With PBE, we obtain for ε-CoSi an average volume per atom of 11 Å³/atom.
With PET-MAD-S 1.6 (machine-learned potential), we obtain for Al2GaP3 (Cc, #9) (biaxial ε∥ = -1.5%, (001) plane) an E_strain of 5.688 meV/atom and an avg. in-plane stress (+ = tension) of -2.976 GPa.
Calculations on PbCdTe2 (P3m1, #156) with PBEsol yield a conduction-band effective mass of 0.30 m0.
Calculations on PdCo5 (P-6m2, #187) with PBEsol yield a net magnetization of 1.4 μ_B/atom.